crystal & symmetry & case & method & result \\
\hline
ordered NiGe0.5Si0.5 & Pmc2_1 & -0.5% uniaxial strain along [010] & GGA-PBE & density of states within about 0.2 eV of the Fermi level 0.299 states/eV per atom; energy relative to the unstrained cell 0.095 meV/atom; uniaxial stress, positive in tension -0.611 GPa \\
tetragonal WSi2 & I4/mmm & -1.5% biaxial strain in the (100) plane, other dimensions held & WC & density of states within about 0.2 eV of the Fermi level 0.081 states/eV per atom \\